Computed values

adlayer of cymene on Ru(0001), 1.59 nm² cell, cymene: p-cymene; optB88-vdW//rev-vdW-DF2 (remark: not checked against measurements); mean adsorption energy per adsorbate (negative if bound) (0.6 per nm²): -2.52 eV; mean adsorption energy per adsorbate (negative if bound) (1.3 per nm²): -2.38 eV; mean adsorption energy per adsorbate (negative if bound) (1.9 per nm²): -2.25 eV